Ag6ZnGa [#2] / r²SCAN / ε′(633 nm): -19 / dielectric loss factor ε″ at 633 nm wavelength: 9.3
ScCrNi4 [#216] / r²SCAN / ε′(633 nm): -8.0 / dielectric loss factor ε″ at 633 nm wavelength: 19
LaAgIn2 [I4/mmm] / r²SCAN / ε′(633 nm): -12 / dielectric loss factor ε″ at 633 nm wavelength: 18
Y2Sc3Pd4Si6 [#71] / r²SCAN / ε′(633 nm): 7.8 / dielectric loss factor ε″ at 633 nm wavelength: 18
NiSbAs [#10] / r²SCAN / ε′(633 nm): 5.3 / dielectric loss factor ε″ at 633 nm wavelength: 33
Zr3BP [#63] / r²SCAN / ε′(633 nm): 5.7 / dielectric loss factor ε″ at 633 nm wavelength: 21
HgPtCl5 [#15] / r²SCAN+rVV10 / ε′(633 nm): 4.8 / dielectric loss factor ε″ at 633 nm wavelength: 0.74
ZnAl5 [#38] / r²SCAN / ε′(633 nm): -61 / dielectric loss factor ε″ at 633 nm wavelength: 17
Ta2NbPt3 [Pmma] / r²SCAN / ε′(633 nm): -4.8 / dielectric loss factor ε″ at 633 nm wavelength: 31
Zr2MoSi2 [P4/mbm] / r²SCAN / ε′(633 nm): 4.8 / dielectric loss factor ε″ at 633 nm wavelength: 22
Sc4ZnIn3 [#123] / r²SCAN / ε′(633 nm): -0.22 / dielectric loss factor ε″ at 633 nm wavelength: 20
NbTcSi [#189] / r²SCAN / ε′(633 nm): 21 / dielectric loss factor ε″ at 633 nm wavelength: 31
TaNi9Si2 [P4/mmm] / r²SCAN / ε′(633 nm): -5.5 / dielectric loss factor ε″ at 633 nm wavelength: 30
V4Mo3Ru [#123] / r²SCAN / ε′(633 nm): -0.45 / dielectric loss factor ε″ at 633 nm wavelength: 32
Mg2Ru2Sn [#127] / r²SCAN / ε′(633 nm): 10 / dielectric loss factor ε″ at 633 nm wavelength: 17
La2CuZn4Ge3 [#115] / r²SCAN / ε′(633 nm): 5.3 / dielectric loss factor ε″ at 633 nm wavelength: 25